Calculated properties

DFT-HSE06 gives tetragonal Au2SiTe4(101) (I-42m) (10.4 Å thick layer) a work function of 5.21 eV.
DFT-PBEsol gives the (010) surface of BaSr2RhO5 (Immm) (11.9 Å film) a work function of 3.95 eV.
DFT-PBEsol predicts that tetragonal Ti3Mo2Zn(101) (P4/mmm) (6.0 Å thick layer) has a work function of 3.55 eV.
BEEF-vdW gives a film, in (110) orientation, of MgYPt2 (about 7 Å thick, with cadmium in place of the outermost magnesium) a work function of 4.23 eV.
DFT-PBEsol gives orthorhombic CaIn2SnBi2(010) (Pmc21) (10.7 Å thick layer) a work function of 2.67 eV.
DFT-HSE06 predicts that hexagonal ScZn2(10-10) (P63/mmc) (13.5 Å thick layer) has a work function of 3.38 eV.
DFT-HSE06 gives the (110) surface of VRu2Ga (Fm-3m) (8.4 Å film) a work function of 4.54 eV.
DFT (LDA) gives tetragonal TiNbWAl(110) (P4mm) (11.5 Å thick layer) a work function of 4.85 eV.
DFT-r2SCAN predicts that orthorhombic ZrRuIn(001) (Cmcm) (11.0 Å thick layer) has a work function of 3.95 eV.
DFT-r2SCAN predicts that hexagonal La2Rh3Zn(10-10) (P63/mmc) (4.8 Å thick layer) has a work function of 2.61 eV.
DFT-HSE06 gives tetragonal YbRu2Ge2(100) (I4/mmm) (10.5 Å thick layer) a work function of 4.34 eV.
DFT-HSE06 gives the (110) surface of ThAu2In (Fm-3m) (10.0 Å film) a work function of 3.97 eV.
DFT-HSE06 gives a (010) film of Nb3Ru (about 9 Å thick ({110} on the underlying cubic axes), with V for the outermost Nb) a work function of 4.21 eV.
DFT-r2SCAN predicts that monoclinic RuCoNi(100) (C2/m) (10.5 Å thick layer) has a work function of 4.54 eV.
DFT (LDA) predicts that cubic TiVRuSn(110) (F-43m) (6.7 Å thick layer) has a work function of 4.56 eV.
WC gives a film, in (11-20) orientation, of In2CoNiSb2 (slab thickness ca. 9 Å, Miller indices {110} in the underlying cubic lattice, Ag substitution at the outermost Co positions) a work function of 4.18 eV.